Calculated properties

LAK on r2SCAN geometries gives an In atom (bonded to 4 O; 2.59 Å from the defect) at interstitial H (charge +1; as a hydroxyl; nearest metals In at 2.6 Å, In at 2.6 Å, Zn at 3.7 Å, Zn at 3.7 Å and Zn at 3.8 Å) in InGaZnO4 in a low-density amorphous state at 4.75 g/cm³ (remark: such values missed their lab check, which had only other elements; a learned potential made the glass; the sign means little, as η is near 1) a ¹¹⁵In quadrupolar coupling constant C_Q of -206 MHz.